SevenNet-0+D3(BJ) (machine-learned potential) run on trigonal Sr3In3Ge2TaO14 [P321, #150] finished: minimum optical phonon frequency ω_min at the Γ point (imaginary modes negative) = -67.40 1/cm
PET-MAD-S 1.6+D3(BJ) (machine-learned potential) run on triclinic C12H16Cl4N2O6Pt [P-1, #2] finished: minimum optical phonon frequency ω_min at the Γ point (imaginary modes negative) = 37.35 1/cm
SevenNet-l3i5 (machine-learned potential) run on Ti3Ga5 [Pmmm] finished: minimum optical phonon frequency ω_min at the Γ point (imaginary modes negative) = 95.63 1/cm
GGA-PBEsol run on hexagonal Sc3Ir2Cd3 [P-62m, #189] finished: minimum optical phonon frequency ω_min at the Γ point (imaginary modes negative) = 70.67 1/cm
HSE run on tetragonal CaCo2Pb2 [I4/mmm, #139] finished: minimum optical phonon frequency ω_min at the Γ point (imaginary modes negative) = 64.24 1/cm
SevenNet-0+D3(BJ) (machine-learned potential) run on orthorhombic C5H7I2N5 [Pnma, #62] (remark: doubtful: it relaxed to a cell whose proportions differ from the given one's by over 8%) finished: minimum optical phonon frequency ω_min at the Γ point (imaginary modes negative) = -46.38 1/cm
MACE-MPA-0 (machine-learned potential) run on rhombohedral Cu3In2Sn3 [R-3m, #166] finished: minimum optical phonon frequency ω_min at the Γ point (imaginary modes negative) = -69.99 1/cm
PET-OMat-S (machine-learned potential) run on Mg2Pb3S3Se2 [R-3m] finished: minimum optical phonon frequency ω_min at the Γ point (imaginary modes negative) = 33.61 1/cm
PET-OMat-S (machine-learned potential) run on monoclinic Co3Ni4Pd [P2/m, #10] finished: minimum optical phonon frequency ω_min at the Γ point (imaginary modes negative) = 133.3 1/cm
SevenNet-0 (machine-learned potential) run on orthorhombic BaCdCu4O6 [Pmm2, #25] finished: minimum optical phonon frequency ω_min at the Γ point (imaginary modes negative) = 47.70 1/cm
PET-OMAD-S (machine-learned potential) run on Mo2GaSi [P63/mmc] finished: minimum optical phonon frequency ω_min at the Γ point (imaginary modes negative) = 118.8 1/cm
EAM (force field) run on tetragonal TiAu8 [I4/mmm, #139] finished: minimum optical phonon frequency ω_min at the Γ point (imaginary modes negative) = 62.26 1/cm
rVV10 run on monoclinic C6H8O2 [C2/c, #15], at 8 GPa finished: minimum optical phonon frequency ω_min at the Γ point (imaginary modes negative) = 73.92 1/cm
GGA-PBEsol run on tetragonal ordered Sn0.625Si0.375 [P-4m2, #115] finished: minimum optical phonon frequency ω_min at the Γ point (imaginary modes negative) = 30.50 1/cm
SevenNet-l3i5 (machine-learned potential) run on tetragonal Cr2Ir3 [I4/mmm, #139] finished: minimum optical phonon frequency ω_min at the Γ point (imaginary modes negative) = 84.80 1/cm
PET-OMAD-S (machine-learned potential) run on YRuZn4 [F-43m] finished: minimum optical phonon frequency ω_min at the Γ point (imaginary modes negative) = 91.45 1/cm
r²SCAN run on Ba2LaBiO6 [R-3] finished: minimum optical phonon frequency ω_min at the Γ point (imaginary modes negative) = 29.94 1/cm
PET-OMat-S (machine-learned potential) run on ScAgV2O7 [C2] finished: minimum optical phonon frequency ω_min at the Γ point (imaginary modes negative) = 31.80 1/cm
r²SCAN run on orthorhombic CeRu2BP [Cmcm, #63] finished: minimum optical phonon frequency ω_min at the Γ point (imaginary modes negative) = 96.36 1/cm
GGA-PBEsol run on orthorhombic La2BiAsO4Te2 [Amm2, #38] finished: minimum optical phonon frequency ω_min at the Γ point (imaginary modes negative) = -54.90 1/cm
r²SCAN+D3(BJ) run on CH6BF4N3 [R3m], at 1 GPa finished: minimum optical phonon frequency ω_min at the Γ point (imaginary modes negative) = 31.98 1/cm
DFT-LDA run on cubic K2PdH6 [Fm-3m, #225] finished: minimum optical phonon frequency ω_min at the Γ point (imaginary modes negative) = 124.7 1/cm
PET-OMat-S (machine-learned potential) run on tetragonal Fe2Ru9Ag [P4/mmm, #123] finished: minimum optical phonon frequency ω_min at the Γ point (imaginary modes negative) = 87.54 1/cm
rVV10 run on GeClF3 [Cmc21], at 4 GPa finished: minimum optical phonon frequency ω_min at the Γ point (imaginary modes negative) = -45.22 1/cm
HSE run on tetragonal TaPd6Bi [P4/mmm, #123] finished: minimum optical phonon frequency ω_min at the Γ point (imaginary modes negative) = 57.28 1/cm
PET-OMat-S+D3(BJ) (machine-learned potential) run on triclinic C10H12O8 [P-1, #2], at 6 GPa (remark: doubtful: it relaxed to a cell whose proportions differ from the given one's by over 8%) finished: minimum optical phonon frequency ω_min at the Γ point (imaginary modes negative) = 56.69 1/cm
SevenNet-0 (machine-learned potential) run on tetragonal CaLaFe4Pb4 [P4/mmm, #123] finished: minimum optical phonon frequency ω_min at the Γ point (imaginary modes negative) = -49.49 1/cm
PET-MAD-S 1.6 (machine-learned potential) run on monoclinic ordered Ba0.2Sr0.8O [C2/m, #12] finished: minimum optical phonon frequency ω_min at the Γ point (imaginary modes negative) = 76.93 1/cm
PBEsol+D3(BJ)-ATM run on cubic SrGeH6 [Fm-3m, #225] finished: minimum optical phonon frequency ω_min at the Γ point (imaginary modes negative) = -256.0 1/cm, average electronic part of the relative permittivity = 3.601, direction-averaged n(0) = 1.898, ne − no = 0.000
SevenNet-0 (machine-learned potential) run on rhombohedral RbClF6 [R-3m, #166] (remark: doubtful: it relaxed to a cell whose proportions differ from the given one's by over 8%) finished: minimum optical phonon frequency ω_min at the Γ point (imaginary modes negative) = -42.49 1/cm
vdW-DF2 run on rhombohedral Cd2GaBiO6 [R3, #146] finished: minimum optical phonon frequency ω_min at the Γ point (imaginary modes negative) = 89.86 1/cm
MACE-MPA-0 (machine-learned potential) run on orthorhombic In3Se2S [Immm, #71] finished: minimum optical phonon frequency ω_min at the Γ point (imaginary modes negative) = 37.42 1/cm